| Compound | Symmetry | Theory | Result |
|---|---|---|---|
| Er3Co2Ge4 | C2/m | r2SCAN meta-GGA | spectral bandwidth of optical hyperbolicity 0.00 eV; C* 2; color coordinate L* 73; a* (+ red, − green) 1; b* component in CIE L*a*b* color space 1; minimum plasma energy over polarizations 1.73 eV |
| BiPt2Te3 | P-3m1 | r2SCAN meta-GGA | spectral bandwidth of optical hyperbolicity 0.00 eV; C* 1.8; color coordinate L* 79; a* (+ red, − green) 1; b* component in CIE L*a*b* color space -2; minimum plasma energy over polarizations 3.70 eV |
| TiSe5 | Cmcm | r2SCAN meta-GGA | spectral bandwidth of optical hyperbolicity 0.00 eV; C* 10; color coordinate L* 73; a* (+ red, − green) 2; b* component in CIE L*a*b* color space 10; integrated solar absorptance A_sol of an optically flat surface 53 % |
| As2Se | P-3m1 | r²SCAN+D4 | spectral bandwidth of optical hyperbolicity 0.00 eV; C* 4; color coordinate L* 80; a* (+ red, − green) 0.00; b* component in CIE L*a*b* color space -4; integrated solar absorptance A_sol of an optically flat surface 46 % |